{"formula": "Mn2BiSbO6", "sg": "R3", "case": "spins alternating (0001) planes", "xc": "DFT (PBE)", "mass density [g cm⁻³]": 7.067, "average nearest-neighbor distance [Å]": 2.008}
{"formula": "cubic TiCaO3", "xc": "DFT (r2SCAN)", "remark": "doubtful: it includes the strain energy of another functional's geometry", "formation enthalpy [eV/atom]": -3.40, "experiment": "TiCaO3 (perovskite, orthorhombic, Pnma): formation enthalpy -1661 kJ/mol (298 K)"}
{"formula": "wurtzite BeTe", "xc": "DFT (PBEsol)", "atomic volume [Å³/atom]": 22.0}
{"formula": "alpha-SnSe", "case": "+2.4% biaxial strain in the (100) plane", "xc": "DFT (PBEsol)", "theoretical VBM–CBM gap [eV]": 0.63, "experiment": "unstrained SnSe (Pnma): band gap 0.9 eV (approximate)"}